Simulation summary

diamond-cubic Ge in Fd-3m, N on Ge's site next to Si on Ge's site, in its lowest form at each charge
functional: DD-r2SCAN
lowest principal value of the elastic dipole (positive if it expands the crystal) (charge 0): -15.6 eV
middle principal value of the elastic dipole (positive if it expands the crystal) (charge 0): -14.9 eV
highest principal value of the elastic dipole (positive if it expands the crystal) (charge 0): 0.2 eV

zircon-type HfO₄Si, Pd in an interstitial position, ground-state configuration along the migration path
functional: DFT-HSE06
remark: not checked against measurements
lowest principal value of the elastic dipole (positive if it expands the crystal) (charge +2, Fermi level at the valence band top): 8.7 eV
middle principal value of the elastic dipole (positive if it expands the crystal) (charge +2, Fermi level at the valence band top): 17.0 eV
highest principal value of the elastic dipole (positive if it expands the crystal) (charge +2, Fermi level at the valence band top): 22.6 eV

4H-SiC in P63mc, B on C's site next to Cl on C's site, in its lowest form at each charge
functional: DD-r2SCAN
remark: not checked against measurements
lowest principal value of the elastic dipole (positive if it expands the crystal) (charge +2, Fermi level at the valence band top): 14.7 eV
middle principal value of the elastic dipole (positive if it expands the crystal) (charge +2, Fermi level at the valence band top): 25.5 eV
highest principal value of the elastic dipole (positive if it expands the crystal) (charge +2, Fermi level at the valence band top): 25.8 eV

bixbyite In2O3 in Ia-3, Mg on In's site next to Ti on In's site, in its lowest form at each charge
functional: DFT-HSE06
remark: not checked against measurements
lowest principal value of the elastic dipole (positive if it expands the crystal) (charge 0): -13.9 eV
middle principal value of the elastic dipole (positive if it expands the crystal) (charge 0): -13.1 eV
highest principal value of the elastic dipole (positive if it expands the crystal) (charge 0): -12.4 eV